At the transition-state theory on r2SCAN+rVV10 level, the reaction Si-N + HF → Si-F + H-N of one molecule with one Si-N bond in amorphous phase of Si₄O₅N₂ (one scissile bond of 1.62 Å selected for a low-lying transition state, with 4 N around the target Si and 2 Si around the leaving N, whose other bond is at 142° to it) (remark: not checked against measurements; a learned potential made the glass; the attacked bond doesn't fully break; no tunnelling or back reaction) shows a log10 of the attempt frequency in s⁻¹ at 900 °C, including the zero-point energy factor of 12.7.
According to LAK on r2SCAN geometries, an O atom (bonded to 1 Ga and 3 Zn; to 1 Ga and 2 Zn without the defect; 2.30 Å from the defect) at an O vacancy (charge +2; the missing O was bonded to 1 Ga and 3 Zn; nearest metals Ga at 2.1 Å, Zn at 2.2 Å, Zn at 2.2 Å, Zn at 2.2 Å and Ga at 3.0 Å) in Ga-Zn-O in the amorphous phase (Ga:Zn at. ratio 1:1) (remark: such values missed their lab check; a learned potential made the glass; includes a lasting rearrangement of the glass) has a nuclear quadrupole coupling constant C_Q of ¹⁷O of -2.43 MHz.
At the scalar-relativistic Hartree-Fock level, the Si + Rh system (two neutral atoms in free space) (lowest electronic state found, head-on collision, vs. center-of-mass energy) (remark: not checked against measurements) shows a minimum interatomic separation R_min in a collision at 1 eV of 1.823 Å, a minimum interatomic separation R_min in a collision at 3 eV of 1.680 Å, a minimum interatomic separation R_min in a collision at 10 eV of 1.463 Å, a minimum interatomic separation R_min in a collision at 30 eV of 1.248 Å, a minimum interatomic separation R_min in a collision at 100 eV of 1.002 Å and a minimum interatomic separation R_min in a collision at 300 eV of 0.767 Å.
At the LAK on r2SCAN geometries level, an In atom (neighbours O at 2.11, 2.12, 2.15, 2.16, 2.21 and 2.43 Å; nearest metal Ga at 2.94 Å; 4.99 Å from the defect) at an O vacancy (charge +1; the missing O was bonded to 1 In and 2 Ga; nearest metals Ga at 1.7 Å, In at 1.9 Å, Ga at 2.6 Å, Ga at 3.3 Å and In at 3.4 Å) in In-Ga-O in the amorphous phase (In:Ga at. ratio 1:1) (remark: not checked against measurements; a learned potential made the glass; the isotropic part lacks core polarization; this form is never the stable one in HSE06) shows an isotropic part of the ¹¹⁵In hyperfine tensor of 41.6 MHz, a smallest-magnitude eigenvalue of the In-115 hyperfine matrix of 39.5 MHz, a ¹¹⁵In hyperfine coupling tensor principal component (intermediate in magnitude) of 39.8 MHz and a principal hyperfine parameter Aii of ¹¹⁵In (largest in magnitude) of 45.5 MHz.